DFT results

We ran r2SCAN+rVV10 on In$_2$AuCuTe$_4$ [I$\bar{4}$2m] and found that its Cu c-axis RMS displacement at 298 K is 0.157 angstrom, its u$_{rms}$ of Cu perpendicular to c at 298 K is 0.145 angstrom, its Au c-axis RMS displacement at 298 K is 0.254 angstrom, its u$_{rms}$ of Au perpendicular to c at 298 K is 0.178 angstrom, its In c-axis RMS displacement at 298 K is 0.127 angstrom and its u$_{rms}$ of In perpendicular to c at 298 K is 0.127 angstrom. When CoTiF6 [R-3] (at 300 K) is calculated with r2SCAN+U, the lattice thermal conductivity along the a axis is 3.7 W/mK, the lattice thermal conductivity κ$_l$ in the b direction is 3.7 W/mK and the lattice part of the thermal conductivity along c is 5.2 W/mK. We ran r²SCAN on PtGeS [Pca2$_1$] (for T = 300 K) and found that its lattice contribution to the thermal conductivity is 22 W/mK, its isotopically pure lattice thermal conductivity is 23 W/mK, its lattice thermal conductivity including grain-boundary scattering (100 nm grains) is 9.7 W/mK, its phonon thermal diffusivity is 10 mm²/s, its constant-volume heat capacity is 2.18 MJ/(m³ K) and its anharmonic linewidth/frequency (heat-capacity-weighted, %) is 0.29. When MgCdO2 [I-42d] is calculated with r²SCAN, the Fröhlich polaron constant α of conduction electrons is 1.01, the electron polaron stabilization energy is 65 meV, the effective mass of the electron polaron is 0.34 m_e, the Fröhlich polaron coupling constant for holes is 3.33, the binding energy E$_{pol}$ of a hole polaron is 227 meV and the mean polar LO phonon energy is 64 meV. We ran HSE06 + spin-orbit coupling on free carriers (electrons) in half-Heusler BiNiSc and found that its thermoelectric power (TEP) at 600 K with doping of 1e+18 per cubic centimetre is -12 uV/K, its thermoelectric power (TEP) at 600 K with doping of 1e+19 per cubic centimetre is -91 uV/K, its thermoelectric power (TEP) at 600 K with doping of 1e+20 per cubic centimetre is -248 uV/K and its thermoelectric power (TEP) at 600 K with doping of 1e+21 per cubic centimetre is -97 uV/K. When Lu$_{13}$Gd$_3$O$_{24}$ [C2] is calculated with r²SCAN, the upper-bound estimate of the polarization reversal barrier E$_b$ is 182 meV per atom, the potential-well depth of the polar phase (upper limit) is 182 meV per atom, the upper limit on the intrinsic ferroelectric switching field E$_{sw}$ is 65.6 MV/cm and the nonpolar reference energy per atom above the polar state is 182 meV per atom. When Sr7Mn4O15 [P21/c] is calculated with r2SCAN+U, the rms displacement of O along the a axis at 298 K is 0.087 angstrom, the u$_{rms}$(O) along b at 298 K is 0.091 angstrom and the O c-axis RMS displacement at 298 K is 0.085 angstrom. When Mg$_{23}$La$_6$As [Fm$\bar{3}$m] is calculated with r²SCAN, the temperature coefficient of resistance (TCR) at 300 K is 0.36 % per K, the electrical resistivity at 77 K is 19 μΩ-cm, the current-weighted carrier mean free path ℓ (300 K) is 4.0 nm, the Drude momentum relaxation time at 300 K is 9.7 fs, the electronic contribution to the thermal conductivity at 300 K (Wiedemann–Franz law) is 6.6 W/mK and the unscreened plasma energy ħω_pl is 2.1 eV.